r2SCAN gives an O atom (bonded to 1 Ga and 3 Zn; to 1 Ga and 2 Zn without the defect; 2.84 Å from the defect) at interstitial H (charge -1; as a hydroxyl; nearest metals Ga at 2.6 Å, Zn at 2.6 Å, Ga at 2.7 Å, Zn at 2.7 Å and In at 3.0 Å) in amorphous InGaZnO4 cooled from the melt at 270 K/ps (remark: such values missed their lab check; a learned potential made the glass; it may ionize in a larger cell; metals trap two of the electrons, and in HSE06 such forms are almost never as stable as charge +1; includes a lasting rearrangement of the glass) a C_Q(¹⁷O) of -1.80 MHz and an asymmetry η_Q of the quadrupole coupling tensor of 0.62.